| formula | symmetry | method | result |
|---|---|---|---|
| PrPd2Al | Pnma | r²SCAN | electric field gradient V_zz at Pd -7.76 ×10²¹ V/m²; η_Q(Pd) 0.73; Pd quadrupolar coupling constant C_Q (absolute value) 124 MHz; highest-frequency Pd NQR line 34.3 MHz; electric field gradient V_zz at Al 2.01 ×10²¹ V/m²; η_Q(Al) 0.10 |
| MnFe₂Co | I4/mmm | r²SCAN | electric field gradient V_zz at Co -2.32 ×10²¹ V/m²; η_Q(Co) 0.00; Co quadrupolar coupling constant C_Q (absolute value) 23.6 MHz; highest-frequency Co NQR line 5.05 MHz |